Task: estimate the HSE06 on r2SCAN geometries result for an O atom (neighbours In at 2.04 Å (which has 4 O), In at 2.06 Å (5 O), In at 2.24 Å (6 O); 3.23 Å from the defect) at an O vacancy (charge +1; the missing O was bonded to 3 In and 1 Zn; nearest metals Zn at 1.8 Å, In at 2.0 Å, In at 2.3 Å, In at 2.5 Å and Ga at 3.6 Å) in amorphous InGaZnO4 (remark: not checked against measurements; a learned potential made the glass; this form is never the stable one in HSE06).
Answer: ¹⁷O a_iso -36.0 MHz, oxygen-17 principal hyperfine parameter A of smallest magnitude -24.6 MHz, ¹⁷O hyperfine principal value (intermediate in magnitude) -24.9 MHz and ¹⁷O hyperfine principal value (largest in magnitude) -58.6 MHz